Calculated properties

formula	space group	method	result
Y2IrO5	C2/c	r2SCAN	net magnetic moment 0.0 μB per atom
Ga$_{3}$Cd$_{2}$P$_{3}$Se$_{2}$	Cmc2$_{1}$	r2SCAN+rVV10	formation energy -0.6 eV per atom